Computed values

VHfO4 in I-4m2, I-4m2 before relaxation by GGA-PBEsol => cell volume per atom 12.2 Å³ per atom
SnCdO2 in P4/nmm by rev-vdW-DF2 => E_form -1.14 eV atom⁻¹